Computed values

The Ga_Nb defect in NbIr (space group P4/mmm) (1 in 16) was studied in r²SCAN, where its DOS within ~0.4 eV of EF equals 0.765 states/eV per atom.
Within HSE06, the Pb_Pt defect in Y8Pt3PSe4 (space group R-3m) (1 in 6) is found to have a DOS within ~0.4 eV of EF of 0.481 states/eV per atom.